First-principles data

Crystal & Symmetry & Case & Theory & Remark & Effective mass of electrons [mₑ] & measured \\
\hline
LaMg$_4$NaSb$_4$ & P2/m & - & BLYP+D3 & - & 0.34 & - \\
Al2TaNbO8 & Cm & +0.75% biaxial strain in the (001) plane & WC & - & 1.48 & - \\
HfSiO$_4$ (hafnium silicate) & P-6m2 & - & DFT (PBEsol) & - & 0.65 & - \\
NiSiTi & F-43m & - & DFT (PBE) & - & 0.89 & - \\
ordered Sc$_{0.4}$In$_{0.2}$Al$_{0.4}$N & Immm & +1.5% uniaxial strain parallel to [100] & r2SCAN meta-GGA & - & 0.70 & - \\
La$_3$N$_3$O$_4$Si$_2$ & I-4m2 & with the lattice vectors of La$_3$Ti$_2$N$_3$O$_4$ & r2SCAN meta-GGA & - & 0.37 & - \\
ordered Zr$_{0.5}$Ti$_{0.5}$O$_2$ & I4$_1$/amd & - & DFT (PBE) & - & 1.24 & - \\
Pb$_2$ScNbO$_6$ (lead scandium niobate) & P4/mmm & - & r2SCAN meta-GGA & doubtful & 0.47 & - \\
AlB5N6 & R3 & at 4 GPa & DFT (PBEsol) & - & 0.45 & - \\
ordered Sr$_{0.5}$Ca$_{0.5}$O & P-6m2 & +2% uniaxial strain parallel to [1-100] & DFT (PBEsol) & doubtful & 0.74 & - \\
monoclinic Al$_2$ScInN$_4$ & Pm, No. 6 & on the lattice of InGaAl2N4 & DFT (PBE) & - & 0.28 & - \\
ordered Mg$_{1.5}$Zn$_{0.5}$GeO$_4$ & R-3m & - & DFT (PBEsol) & - & 0.29 & - \\
ordered Al$_{0.5}$Ga$_{1.5}$O$_3$ & Cm & under biaxial strain of -1% in the (010) plane & DFT (PBEsol) & - & 0.28 & - \\
orthorhombic magnesium germanium nitride & - & under biaxial strain of -2% in the (001) plane & DFT-LDA & - & 0.27 & - \\
ordered CdS$_{0.75}$Se$_{0.25}$ & R3m & ε$_{biax}$ = +2% in the (0001) plane, all other strains zero & PBE+D3(BJ) & - & 0.09 & - \\
K2TaNbO6 & R3m & - & DFT (PBE) & - & 0.62 & - \\
ordered MgSn$_{0.5}$Ge$_{0.5}$O$_3$ & R3 & - & TASK & - & 0.36 & - \\
half-Heusler FeSbTa & - & ε$_{biax}$ = +1% in the (001) plane, all other strains zero & DFT-LDA & doubtful & 0.33 & - \\
InAlN2 & P3m1 & - & DFT-LDA & - & 0.12 & - \\
SiGe & Imm2 & +1% biaxial strain in the (010) plane, other dimensions held & GFN1-xTB (tight binding) & doubtful: the gap is so narrow that the bands may be inverted & 0.26 & - \\
hexagonal BaTiO3 & P63/mmc & +2% uniaxial strain along [0001] & DFT (PBE) & - & 0.73 & BaTiO3 (P4mm): electron mass = 6.5 m_e (n-type) \\
rock-salt sodium chloride & Fm-3m & - & DFT (PBE) & - & 0.40 & - \\
YSb2BN4 & Cm & at 6 GPa & AM05 & - & 0.42 & - \\
Sc2Ge2Te5 & P-3m1 & - & GLLB-SC & doubtful & 0.49 & - \\
TlPbI$_3$ (thallium lead iodide) & Pm-3m & - & revPBE & - & 0.19 & - \\
ordered CuIn$_{0.75}$Ga$_{0.25}$O$_2$ & P2/m & at 3 GPa & DFT (PBEsol) & - & 0.48 & - \\
HfS$_4$Sn & Imma & - & PBE+rVV10L & - & 0.18 & - \\
CsTlIBr & P4/mmm & - & r2SCAN meta-GGA & - & 0.49 & - \\
In2AlN3 & I-4m2 & - & DFT (PBE) & - & 0.07 & - \\
alpha-LiAlO2 & R-3m & +0.75% biaxial strain in the (0001) plane & PBE+D4 & - & 0.51 & - \\
TiO$_2$ (titanium dioxide) & P3$_2$21 & -0.8% uniaxial strain parallel to [1-100] & DFT (PBEsol) & - & 1.15 & unstrained TiO2 (anatase, I41/amd): electron mass = 1 m_e (approximate) \\
YLuF6 & P2/m & - & DFT (PBEsol) & - & 0.54 & - \\